Computed values

crystal, space group, case, theory, remark, n_H(295 K) from the magnitude of the mean Hall coefficient [×10²² cm⁻³]
Co2PdTa4Se12, C2/m, "r2SCAN structure, axes b < a < c", r²SCAN+SOC + Boltzmann transport with a constant mean free path, "the same calculation in r2SCAN missed its lab check; without dispersion, so weakly bound layers or chains may lie too far apart; its Fermi surface is small, so slight doping could change this greatly; may not be converged; so anisotropic that a polycrystal's value can lie far from the mean; numerically unsure, as it hardly conducts in one direction", 0.0628